B4 zinc oxide, silver-nitrogen pair (Ag_Zn–N_O), charge +3, spin 1/2, about Cs symmetry, nucleus: Zn with 4 O at 1.91 to 2.00 Å, 4.39 Å from the atom with the most spin, mean of 2 alike by DD-PBE0 on HSE06 geometries (remark: the isotropic part lacks core polarization) → ⁶⁷Zn Fermi contact parameter a 1.86 MHz, b(⁶⁷Zn) (hyperfine convention A∥ = a + 2b) 0.13 MHz